When monoclinic AlBGaN3 (#8) (at 8 GPa) is calculated with rev-vdW-DF2, the volume is 9.1 Å³/atom.